First-principles data

SiH2N(C(CH3)(NCH3))(CH3)* → Me-amd* + SiH2* on the Cu(111) surface, Me-amd: N,N'-dimethylacetamidinate / RPBE//rev-vdW-DF2 (remark: not checked against measurements) / reaction energy for separately adsorbed reactants and products: 0.58 eV
beta-silicon nitride, germanium-on-silicon substitution (Ge_Si), net spin 1 μB at charge -1 and 0 μB at charge -2 / DD-r²SCAN (remark: one charge is never the lowest (negative U); it has rearranged away from the named sites; such values missed their lab check) / reorganisation energy λ for q = -1, starting at the q = -2 equilibrium geometry: 1.79 eV / reorganisation energy λ for q = -2, starting at the q = -1 equilibrium geometry: 2.89 eV